{"formula": "AlNi6Si", "sg": "P4/mmm, no. 123", "xc": "PBE", "largest local magnetic moment (spin contribution) [Bohr magnetons]": 0.156}
{"formula": "PbSb2O6-type calcium metaantimonate", "case": "N dopant on an O site (N_O), 16.7% N substitution", "xc": "r2SCAN", "remark": "doubtful", "largest local magnetic moment (spin contribution) [Bohr magnetons]": 0.710}
{"formula": "CrCsS2", "sg": "R-3m, no. 166", "xc": "PBEsol", "largest local magnetic moment (spin contribution) [Bohr magnetons]": 2.731}
{"formula": "CrSBr", "sg": "Pmmn", "case": "sheet, 1 layer", "xc": "LDA", "largest local magnetic moment (spin contribution) [Bohr magnetons]": 3.015}